Computed values

Task: estimate the r2SCAN+D3(BJ)-ATM result for the (110) surface of Sn5Te6 [C2/m] (6.2 Å film).
Answer: specific surface energy 0.28 J/m2

Task: estimate the MEAM (force field) result for a (111) slab of intermetallic CrCo₃ [#221] (4.0 Å film).
Answer: specific surface energy 1.80 J/m2

Task: estimate the PET-OMat-S (machine-learned potential) result for a (111) slab of intermetallic EuPd₃ [#221] (4.7 Å film).
Answer: specific surface energy 0.88 J/m2

Q: What does PET-OMat-S (machine-learned potential) give for the (110) surface of LaTa2Fe3 [P4/mmm] (10.7 Å film)?
A: The specific surface energy is 1.56 J/m2.

Q: What does DFT (r2SCAN) give for a (010) slab of intermetallic Ti₃AuAl₂ [#65] (5.9 Å film)?
A: The specific surface energy is 1.94 J/m2.

Task: estimate the DFT (r2SCAN) result for a (010) slab of K₂BC₃N₃ [#43] (13.3 Å film).
Answer: specific surface energy 0.22 J/m2

Q: What does r2SCAN+SOC give for a (112̄0) slab of intermetallic LaPdAuAg [#160] (6.9 Å film) (remark: doubtful: it includes the strain energy of another functional's geometry)?
A: The specific surface energy is 1.05 J/m2.

Task: estimate the DFT (LDA) result for the (001) surface of V [Pm-3n] (6.5 Å film) (remark: doubtful: it includes the strain energy of another functional's geometry).
Answer: specific surface energy 2.95 J/m2
When V (bcc, Im-3m) is measured, the mean surface energy is 2.5 J/m².

Task: estimate the HSEsol result for a (112̄0) slab of intermetallic Pd₂AgCuIn [#160] (8.7 Å film) (remark: doubtful: it includes the strain energy of another functional's geometry).
Answer: specific surface energy 0.70 J/m2

Q: What does hybrid DFT (HSE06) give for the (100) surface of YTi2Ir2 [I4/mmm] (6.3 Å film) (remark: doubtful: it includes the strain energy of another functional's geometry)?
A: The specific surface energy is 1.90 J/m2.

Q: What does DFT (r2SCAN) give for the (100) surface of LaIrRhSnP [P4/nmm] (8.2 Å film)?
A: The specific surface energy is 1.04 J/m2.

Task: estimate the r2SCAN+rVV10 result for the (11-20) surface of Co2AgAl [P-6m2] (4.0 Å film) (remark: doubtful: it includes the strain energy of another functional's geometry).
Answer: specific surface energy 1.82 J/m2

Q: What does rVV10 give for a (110) slab of intermetallic TaIrZn₂ [#216] (10.9 Å film) (remark: doubtful: it includes the strain energy of another functional's geometry)?
A: The specific surface energy is 1.85 J/m2.

Q: What does hybrid DFT (HSE06) give for a (100) slab of intermetallic SrRhNiGa₂ [#119] (6.2 Å film) (remark: doubtful: it includes the strain energy of another functional's geometry)?
A: The specific surface energy is 1.18 J/m2.

Q: What does MS-B86bl give for a (110) slab of Nb₂CN [#36] (8.2 Å film) (remark: doubtful: it includes the strain energy of another functional's geometry)?
A: The specific surface energy is 2.51 J/m2.

Q: What does vdW-DF3-opt1 give for a (010) slab of TcP₃ (technetium phosphide) [#62] (4.6 Å film) (remark: doubtful: it includes the strain energy of another functional's geometry)?
A: The specific surface energy is 1.78 J/m2.

Q: What does DFT (r2SCAN) give for a (101̄0) slab of intermetallic PdSn [#194] (14.1 Å film)?
A: The specific surface energy is 0.99 J/m2.

Q: What does DFT (PBEsol) give for a (101̄0) slab of BaCu₂Si (barium copper silicide) [#194] (3.6 Å film)?
A: The specific surface energy is 1.21 J/m2.

Q: What does HISS give for a (112̄0) slab of intermetallic Co₃Zn [#166] (5.0 Å film) (remark: doubtful: it includes the strain energy of another functional's geometry)?
A: The specific surface energy is 1.69 J/m2.

Q: What does LDA+U give for a (101̄0) slab of hexagonal U₃O₈ (5.9 Å film) (remark: doubtful: it includes the strain energy of another functional's geometry)?
A: The specific surface energy is 1.00 J/m2.

Q: What does DFT (r2SCAN) give for a (112̄0) slab of Nb₂GaC (niobium gallium carbide) [#166] (7.8 Å film)?
A: The specific surface energy is 2.44 J/m2.

Task: estimate the HSEsol result for the (10-10) surface of Ag5Al [P-62m] (8.6 Å film) (remark: doubtful: it includes the strain energy of another functional's geometry).
Answer: specific surface energy 1.14 J/m2

Q: What does DFT (PBEsol) give for a (100) slab of intermetallic TiV₂Mn [#71] (8.8 Å film)?
A: The specific surface energy is 2.92 J/m2.

Task: estimate the MEAM (force field) result for a (110) slab of intermetallic CoNi₂ [#15] (10.6 Å film).
Answer: specific surface energy 2.12 J/m2